Computed values

chalcopyrite-type CuN₂P, (110) surface plane, 9.3 Å film
functional: PBE+D4
VBM depth below vacuum: 5.57 eV

SnGeO4 (Cmmm), (100) surface, 6.5 Å film
functional: DFT (PBEsol)
VBM depth below vacuum: 8.18 eV